Simulation summary

Calculations on orthorhombic La3Fe2Ge7 [Cmmm] with r²SCAN yield a largest spin moment within a sphere of 2.19 μB.